DFT-PBEsol gives wurtzite GaN with Be on 16.7% of the cation sites and Hf on 16.7% of the cation sites (stress-free, one quasi-random Ga32Be8Hf8N48 cell) (remark: the same calculation in HSE06 missed its lab check) a calculated band gap (counting any defect levels) of 2.03 eV. HSE06 on r2SCAN+rVV10 geometries gives perovskite SrTiO3 with 2 Na for Sr and 1 O vacancy in 8 formula units (lowest arrangement found, stress-free, space group P1) (remark: not checked against measurements; its symmetry isn't settled) a calculated band gap of 3.47 eV. HSE06 on r2SCAN+rVV10 geometries predicts that polar Pca2₁ ZrO<sub>2</sub> containing Nd on 6.25% of cation sites together with compensating O-site vacancies on 1.56% of O sites ((111) layer biaxially strained by -2%, one Zr<sub>30</sub>Nd<sub>2</sub>O<sub>63</sub> quasirandom cell, no configurational averaging) (remark: not checked against measurements; 4f levels left out) has a calculated band gap (counting any defect levels) of 5.14 eV. DFT-HSE06 predicts that Tm-doped monoclinic HfO<sub>2</sub> (P21/c) with Tm on 6.25% of cation sites and charge-compensating vacancies on 1.56% of O sites (cell and ions relaxed to zero stress, single Hf<sub>30</sub>Tm<sub>2</sub>O<sub>63</sub> SQS cell) (remark: not checked against measurements; 4f levels left out) has a calculated band gap (counting any defect levels) of 5.18 eV. HSE06 on r2SCAN+rVV10 geometries predicts that (Na, Ta) co-substituted perovskite SrTiO<sub>3</sub> (4 Na on Sr sites and 4 Ta on Ti sites per 8 formula units) (one SQS supercell relaxed to zero stress, P1 symmetry) (remark: not checked against measurements) has a calculated band gap of 3.70 eV. DFT-r2SCAN predicts that Sr/Ta co-doped orthorhombic Pbcn HfO<sub>2</sub> with 3.12% Sr and 6.25% Ta on the cation sites (cell and ions relaxed to zero stress, single Hf<sub>29</sub>Ta<sub>2</sub>SrO<sub>64</sub> SQS cell) (remark: not checked against measurements) has a calculated band gap (counting any defect levels) of 4.64 eV. HSE06 on r2SCAN+rVV10 geometries predicts that Hf<sub>0.5</sub>Zr<sub>0.5</sub>O<sub>2</sub>, polar orthorhombic Pca21 structure, O sublattice 3.12% vacant with no charge compensation (ε = +2% (biaxial), (111) film, Hf<sub>16</sub>Zr<sub>16</sub>O<sub>62</sub> SQS supercell, uniform P reversal along the tetragonal-mediated path) (remark: the tetragonal structure is distorted) has a calculated band gap (at the transition state) of 1.95 eV. HSE06 on r2SCAN+rVV10 geometries gives perovskite-type rubidium niobate (space group No. 38) (remark: the perovskite cell is probably only metastable; one mode may be slightly unstable) a calculated band gap of 3.61 eV.